Computed values

r²SCAN gives a (001)-oriented AlGdO3 surface (space group Imma) (terminated by a half layer of O over O) a perpendicular relaxation of the outermost oxygen atoms away from the slab's central plane of -0.33 angstrom.

r2SCAN+rVV10 gives a (010)-oriented Bi2ZnK4 surface (space group C2221) (terminated by a half layer of K over K2Zn) a perpendicular relaxation of the outermost potassium atoms away from the slab's central plane of -0.32 angstrom.

r²SCAN gives a (103)-oriented SrBa2O3 surface (space group Immm) (terminated by O over Ba2SrO) a perpendicular relaxation of the outermost oxygen atoms away from the slab's central plane of -0.20 angstrom.

r²SCAN predicts that a (110)-oriented Ga4SrO7 surface (space group C2/c) (terminated by GaO over O) has a perpendicular relaxation of the outermost gallium atoms away from the slab's central plane of -0.50 angstrom and a perpendicular relaxation of the outermost oxygen atoms away from the slab's central plane of 0.01 angstrom.

r²SCAN gives a (10-14)-oriented SrZnC2O6 surface (space group R-3) (terminated by O over O and C) a perpendicular relaxation of the outermost oxygen atoms away from the slab's central plane of -0.32 angstrom.

r2SCAN+rVV10 gives a (001)-oriented CoCaSi surface (space group P4/nmm) (terminated by Ca over Si) a perpendicular relaxation of the outermost calcium atoms away from the slab's central plane of 0.04 angstrom.

r²SCAN predicts that a (110)-oriented Nb5BaO8 surface (space group P4/m) (terminated by O (out of NbO2) over NbO (out of NbO2), NbO2 and BaNb) has a perpendicular relaxation of the outermost oxygen atoms away from the slab's central plane of -0.06 angstrom.

r²SCAN predicts that a (10-11)-oriented LiNO3 surface (space group R-3c) (terminated by a half layer of LiO2 over NO) has a perpendicular relaxation of the outermost lithium atoms away from the slab's central plane of -0.29 angstrom.

r²SCAN gives a (100)-oriented ZnRhSm surface (space group Pnma) (terminated by Sm over Zn) a perpendicular relaxation of the outermost samarium atoms away from the slab's central plane of -0.18 angstrom.

r2SCAN+U gives a (100)-oriented V2TiO4 surface (space group Fd-3m) (terminated by a half layer of V2O4 over Ti) a perpendicular relaxation of the outermost vanadium atoms away from the slab's central plane of -0.23 angstrom.

r²SCAN predicts that a (110)-oriented W2NdKO8 surface (space group C2/m) (terminated by O over O and KNdO2) has a perpendicular relaxation of the outermost oxygen atoms away from the slab's central plane of -0.04 angstrom.

r²SCAN predicts that a (001)-oriented Ni2NdAs2 surface (space group I4/mmm) (terminated by a half layer of Nd over As) has a perpendicular relaxation of the outermost neodymium atoms away from the slab's central plane of -0.40 angstrom.